First-principles data

Within r2SCAN+rVV10, bis(ethylcyclopentadienyl)ruthenium adsorbed on a full inhibitor layer of (dimethylamino)dimethyl(3,3,3-trifluoropropyl)silane (bound by SiMe2(C2H4CF3)(NMe2) + H* → SiC5H10F3* + C2H7N; 0.7 per nm²) on methylated amorphous SiO2 (a model of SiOCH), with 2.8 Si-CH3 and 1.4 OH per nm² (1.45 nm² cell) (remark: one patch of a glass that a learned potential made; the slab may have a lower form) is found to have a smallest adsorbate–substrate H–H separation of 2.17 Å, a Δz of the precursor's Ru from the undisturbed layer's top heavy atom, positive above it of 0.3 Å and a Bader charge of the adsorbate of 0.01 e. Within transition-state theory on r2SCAN+rVV10, the reaction [C5H7O2]* + MoCl5 → Cl* + [C5H7O2]MoCl4 at a full inhibitor layer of acetylacetone (enol) (bound by Hacac + NH2* → C5H7O2* + NH3; 3.4 per nm²) on amorphous Si3N4 with 4.3 NH2 and 4.3 NH per nm² (1.16 nm² cell, gas at 10 Pa) (remark: not checked against measurements; a higher saddle may lie on the way; from a constrained structure, not a true saddle; its edge-sharing tetrahedra may be unusually reactive; one patch of a glass that a learned potential made; the slab has a lower form; with estimated vibrations) is found to have a lg(r_net / s⁻¹) per site, competing pathways excluded, T = 250 °C of -27.5, a lg(r_net / s⁻¹) per site, competing pathways excluded, T = 400 °C of -21.8 and a lg(r_net / s⁻¹) per site, competing pathways excluded, T = 550 °C of -18.2. Within one-shot HSE06 on r2SCAN+rVV10 orbitals and geometries, a free-standing (110) film of 8 cation layers cut from monoclinic (P21/c) Hf0.5Zr0.5O2 (Hf and Zr in alternate planes, with 1 × (O replaced by 2 F) on each face per 38 Å² cell) (remark: not checked against measurements) is found to have a surface energy σ (mean of both faces, relative to the crystal and free HF and H2O at 0 K) of 0.3 J m-2, an E_rel w.r.t. bulk monoclinic P21/c, HF(g) and H2O(g) at 0 K of 89.2 meV per cation, a total energy of the corresponding bulk phase relative to the bulk m-phase (P21/c) of 0.1 meV per cation, a surface reaction energy for HF on the bare film, per O swapped for 2 F with H2O eliminated (negative if downhill) of -2.728 eV and an IP − IP_bare (each from the bulk valence band edge and averaged over both faces) of 2.26 eV. Substitutional barium on the hafnium site in monoclinic hafnium dioxide (P21/c) (total magnetic moment 0 μB for q = 0 and 1 μB for q = -1) was studied in HISS (remark: a lower electronic state was found; one charge is never the lowest (negative U); the carrier changes its orbital on the way; the host also self-traps holes; such barriers missed their lab check, and real ones can be far lower), where its classical activation energy for hole capture at charge -1, from the CC diagram equals 0.07 eV and its non-radiative hole-capture barrier by Marcus theory, starting from charge state -1 equals 0.13 eV. the ionization of aqueous C2HF3O2 to C2F3O2⁻ and H⁺ (ligand, in any protonation state: trifluoroacetate) was studied in PBE0-D3(BJ)/SMD//B3LYP-D4 with 12 explicit outer waters (remark: the method's mean absolute error on like measurements is 1.6 log units; a species often fell apart among outer waters), where its pKa value at 25 °C equals -1.7. Pca2₁ Hf0.5Zr0.5O2 with an uncompensated oxygen-vacancy concentration of 3.12% of the O sublattice (ε_biax = 0%, (111) film, one Hf16Zr16O62 SQS, monodomain, axes: 1 long, 3 along P (P = 0 in fluorite)) was studied in LDA (remark: not checked against measurements), where its piezoelectric tensor element e33 equals -1.98 C/m2, its piezoelectric tensor element e31 equals -1.11 C/m2, its piezoelectric tensor element e32 equals -1.47 C/m2, its piezoelectric tensor element e15 equals -0.15 C/m2 and its piezoelectric tensor element e24 equals 0.73 C/m2. One Cl2 molecule in a-SiOCN containing 11 at.% H (Si40O40N18C10H14 cell) (most favorable site in one cell, center to nearest glass atom 3.14 Å before insertion, shortest contact after insertion 2.52 Å for Cl–N, no thermal motion) was studied in r2SCAN+rVV10 (remark: the glass is a bond-switching model; for the intact gas, which may also react with the glass), where its highest harmonic frequency of the guest (host atoms fixed) equals 410 cm⁻¹, its 2nd highest harmonic vibrational wavenumber of the guest in the rigid glass equals 150 cm⁻¹, its 3rd highest guest harmonic frequency in the frozen-host approximation equals 130 cm⁻¹, its 4th highest harmonic normal-mode frequency of the gas species with the glass network fixed equals 100 cm⁻¹, its 5th highest harmonic normal-mode frequency of the gas species with the glass network fixed equals 60 cm⁻¹ and its 6th highest harmonic normal-mode frequency of the gas species with the glass network fixed equals 50 cm⁻¹. Within HSE06, the oxygen vacancy in magnesia (lowest-energy structure taken separately for each charge) (remark: not checked against measurements) is found to have a (2+/+) double donor level above the valence band of 2.57 eV, a ∂(ε(+2/+1) − E_VBM)/∂P of -23 meV/GPa and a pressure dependence of the (+2/+1) level depth below EC, d(EC − ET)/dP of 87 meV/GPa. Si2H6 oxidative addition at the iridium center of Ir(acac)(CO) yielding Ir(SiH3)2(acac)(CO) in the gas phase (acac: acetylacetonate) was studied in ωB97X-D3(BJ), where its entropy of reaction at 298 K and 1 bar equals -171.5 J/(mol K) and its zero-point vibrational energy contribution to the heat of reaction equals 7.8 kJ mol⁻¹. Within PBE0-D3(BJ), the gas-phase reaction GaH2(SiH3) → GaH + SiH4 (remark: not checked against measurements) is found to have a reaction enthalpy ΔHr at T = 298 K of 83.2 kJ mol⁻¹ and a reaction entropy at 298 K and 1 bar of 96 J/(mol K). Within B3LYP-D4/C-PCM, the first transition state in the aqueous cleavage of the Mo-O bond of MoO2(OH)-OMoO2OH (a cluster model of MoO3) by H3PO4 (3 further explicit waters, etchant at 1 mol/L, a path on which the metal first binds the new group; at this point: Mo-O forms) is found to have a molybdenum–oxygen separation along the bond to the leaving group of 1.868 Å, an unsigned wavenumber of the imaginary mode of 36 cm⁻¹, a forming Mo–O bond distance of 3.146 Å and a ∠(incoming group···central atom–leaving group) of 75 °. Within r2SCAN + a Boltzmann size-effect model, rock-salt SnAs (Fm-3m) ((111) top surface, current in that plane and perpendicular to [10-1], single crystal with fully diffuse surfaces) (remark: not checked against measurements; its bulk resistivity comes from a calculation that missed its lab check; the phonons aren't converged) is found to have a film resistivity ρ at t = 5 nm, T = 295 K of 22.7 μΩ cm, a film resistivity ρ at t = 10 nm, T = 295 K of 15.8 μΩ cm and a film resistivity ρ at t = 20 nm, T = 295 K of 12.4 μΩ cm. oxygen diffusion along the (11-21)[1-100] symmetric tilt grain boundary in hexagonal close-packed ruthenium was studied in r²SCAN (remark: this method missed its lab check), where its interstitial O migration energy along [1-100] equals 0.97 eV and its interstitial O migration energy along [11-2-6] equals 0.97 eV. A Cl atom (bonded to 2 Zn of the surface; one of 2 alike) of reacted BCl3 (split into BCl (on O) and 2 × Cl (on Zn)) on (0001) face of wurtzite-structure ZnO after hydroxylation, carrying 5.6 OH bridges per nm² (coverage = 0.92/nm2) was studied in r2SCAN ΔSCF on r2SCAN+rVV10 geometries (remark: its lab check passed, but had no case like this; the slab has an unscreened polarization field; the slab's own field lowers the top's lines by roughly 0.2 eV against the substrate's; other products may be lower), where its BE(Cl 2p3/2) relative to E_vac of the surface prior to adsorption (single-line experimental calibration) equals 201.47 eV. the surface reaction SiClCH3* → SiCH3* + Cl* on the Ni-terminated δ-Ni2Si(100) surface (axes b < a < c) was studied in rev-vdW-DF2, where its d(Si–Cl) at the transition state for the bond being cleaved equals 2.77 Å, its magnitude of the imaginary frequency at the transition state in the rigid-slab approximation equals 60 cm⁻¹, its transition-state net Bader charge of the adsorbate equals 0.09 e and its zero-point energy correction to the forward activation energy equals -0.02 eV. gaseous TiH2Cl2 (name: dichlorodihydridotitanium) was studied in binary-encounter-Bethe (BEB) theory on Hartree-Fock orbitals with an ωB97M-V threshold (remark: not checked against measurements; Hartree-Fock's electronic state may differ from DFT's), where its total ionisation cross section σ_ion for 100 eV electrons equals 9.67 Å², its total ionisation cross section σ_ion for 200 eV electrons equals 7.61 Å², its total ionisation cross section σ_ion for 500 eV electrons equals 4.44 Å² and its total ionisation cross section σ_ion for 1000 eV electrons equals 2.69 Å².